{"compound": "Hf2ZrNbN", "space_group": "P4/mmm", "method": "DFT-r2SCAN", "ratio of absorption cross-section to particle volume for a small sphere suspended in water at wavelengths of 400 to 700 nm [μm²/μm³]": 15, "ratio of absorption cross-section to particle volume for a small sphere suspended in water at wavelengths of 700 to 1350 nm [μm²/μm³]": 4.3}